Computed values

compound & space group & system & theory & remark & result \\
\hline
ZnInGaO4 & R3m & Be on Zn's site, ordered model, neutral, 1e20 defects/cm³ & PBEsol (partly with r²SCAN force constants) + T-matrix and Boltzmann transport & the same calculation in r2SCAN missed its lab check; the real, disordered material conducts heat much less well & κ$_{lat}$ perpendicular to c at room temperature 22.8 W/mK; c-axis lattice thermal conductivity κ$_{L}$ at room temperature 17.5 W/mK \\
cubic boron phosphide & - & $\mathrm{Ga_{B}}$ defect, zero net charge & r²SCAN + T-matrix and Boltzmann transport & this method missed its lab check & κ$_{lat}$(300 K) at a defect concentration of 1×10¹⁷ cm⁻³ 468 W/mK; phonon thermal conductivity at room temperature and a defect density of 1 × 10¹⁸ cm⁻³ 436 W/mK; κ$_{ph}$ (T = 300 K, n$_{def}$ = 1 × 10¹⁹ cm⁻³) 329 W/mK; lattice thermal conductivity κ$_{L}$ (300 K, 1e20 defects/cm³) 166 W/mK; κ$_{ph}$ (T = 300 K, n$_{def}$ = 1 × 10²¹ cm⁻³) 57.2 W/mK \\